According to HSE06 on r2SCAN+rVV10 geometries, an isolated slab with 3 metal-atom layers built from bulk antipolar Pbca HfO2 in the (100) orientation (indexed on a 10.0 × 5.2 × 5.0 Å cell, bare) (remark: not checked against measurements) has a polymorph energy of the bulk from which the slab was cut, measured from the monoclinic (P21/c) bulk of 57.8 meV per cation.

At the r2SCAN on r2SCAN+rVV10 geometries level, a substrate-free Hf0.5Zr0.5O2 film 8 cation layers thick, cut parallel to the (112) plane of the tetragonal P42/nmc crystal (indexed on a 3.6 × 3.6 × 5.2 Å cell, Hf and Zr in alternate planes, with 3 HCl taken up on each face per 37 Å² cell) (remark: not checked against measurements) shows a polymorph energy of the bulk from which the slab was cut, measured from the monoclinic (P21/c) bulk of 114.1 meV per cation.

At the one-shot HSE06 on r2SCAN+rVV10 orbitals and geometries level, a slab model of the orthorhombic Pca21 ZrO2 (111) surface (free-standing, 2 cation layers) (polar axis c, bare) (remark: not checked against measurements) shows a polymorph energy of the bulk from which the slab was cut, measured from the monoclinic (P21/c) bulk of 62.4 meV per cation.